Computed values

[rev-vdW-DF2] POF3_ads on ruthenium (0001) (remark: this method missed its lab check; some starts fell apart, so it may be short-lived): E_ad (negative = bound) = -0.94 eV, E_form using H2O, PH3, HF and H2 gases as references = -2.69 eV
[PBE0-D3(BJ)/SMD//B3LYP-D4] aqueous oxidation of the Si-Ge bond of SiH-Ge at a corner of a ten-atom cage cut from silicon and capped with H, as on a (111) face, with Si elsewhere (a cluster model of SiGe) by H2O2, 1 M etchant, +3 explicit H2O, multi-step oxidation (remark: this method missed its lab check; the change with temperature is unreliable; ωB97M-V's barriers for Ge and SiGe are far above those from measured etch rates): log10(k_Eyring/s⁻¹) per bond at 80 °C with 1 mol/L etchant = -6.9
[ωB97M-V//ωB97X-D3(BJ)] the gas-phase dissociative ionization e⁻ + Rh(MeCp)(CO) → Rh(CO) + MeCp⁺ + 2 e⁻ (remark: not checked against measurements; a ground state's spin is unsure): reaction threshold energy from thermochemistry at 0 K = 10.83 eV
[HSE06] an O vacancy with added 2 H near the interface of amorphous Al2O3 on amorphous InGaZnO4, 1.2 Å into the amorphous Al2O3 from interface 1 (remark: one site in one model; one charge is only metastable; the passivant doesn't stay bonded at the defect; includes a wider rearrangement of the stack; its depth differs with its charge; this method missed its lab check): +2/0 trap level above the valence band edge of amorphous InGaZnO4 = 3.94 eV
[r2SCAN+rVV10] w-CuI with a 180° domain wall on (10-10), IDB* zigzag inversion domain boundary, -3% biaxial strain perpendicular to the c axis: d_mean(Cu) inside a domain = 2.561 Å, l_av(Cu), domain wall = 2.622 Å, mean copper bond length at the transition state of the moving domain wall = 2.626 Å
[PBEsol] Ca3TlN (space group Pm-3m), r2SCAN structure: G/A (ballistic) across (001) = 0.334 ×10¹⁵ S/m², G/A (ballistic) across (110) = 0.422 ×10¹⁵ S/m², G/A (ballistic) across (111) = 0.480 ×10¹⁵ S/m²
[ωB97M-V//ωB97X-D3(BJ)] gas-phase dissociative ionization e⁻ + ZnCl(OEt) → Zn(OEt)⁺ + Cl + 2 e⁻ (remark: not checked against measurements): reaction threshold energy from thermochemistry at 0 K = 12.66 eV
[harmonic transition-state theory on rev-vdW-DF2] reaction Mo(Cp)* + O* → Mo* + cyclo[CH(O)CHCHCHCH]* on Mo(110) (remark: this method missed its lab check on barriers; the saddle has no imaginary mode on a rigid slab; the saddle is only one stage's, and another may be higher; a lower path, on which other bonds change too, may exist; the barrier may be far too high, as the path may not begin at the reactant's lowest pose; DFT didn't follow the whole path): log10 of the forward rate constant in s⁻¹ at 200 °C, per site at unit coverages = -12.5, log10 of the forward rate constant in s⁻¹ at 300 °C, per site at unit coverages = -8.2, log10 of the forward rate constant in s⁻¹ at 400 °C, per site at unit coverages = -5.2, log10 of the reverse rate coefficient in s⁻¹ per surface site at 300 °C, for unit coverages of the reacting species = 6.8